First-principles data

Calculations on Sn2ZrTiO6 [Pmm2] with rVV10 yield a m_e* of 0.33 m0.
Calculations on Ca2PbBr6 [P-3m1] with LAK yield a m_e* of 0.75 m0.
Calculations on HfSi4C5 [I-4m2] with TASK yield a m_e* of 0.29 m0.
Calculations on Na4I3Cl [Pm-3m] with PBE+D3 yield a m_e* of 0.31 m0.
Calculations on GeSi9 [I-4m2] (+1.6% uniaxial strain along [100], other dimensions held) with GFN1-xTB (tight binding) yield a m_e* of 0.37 m0.
Calculations on B2AlP2Sb [P3m1] with revPBE yield a m_e* of 0.36 m0.
With r²SCAN, we obtain for YSbO4 [I41/amd] a m_e* of 0.43 m0.
Calculations on Cs2SnPbCl3Br3 [Pm] (at 3 GPa) with PBE+D3(BJ) yield a m_e* of 0.20 m0.
With GGA-PBE, we obtain for Sc4GaN5 [C2/m] (+2% biaxial strain in the (100) plane) a m_e* of 0.34 m0.
With r²SCAN, we obtain for Zn2HfSnO6 [R3] (+1.5% shear strain between [0001] and [11-20]) a m_e* of 0.30 m0.
With PBE+rVV10L, we obtain for PbAs2Se2Te2 [R-3m] (remark: doubtful: the gap is so narrow that the bands may be inverted) a m_e* of 0.08 m0.
With BLYP, we obtain for Ba2HgB2O6 [R-3m] a m_e* of 0.41 m0.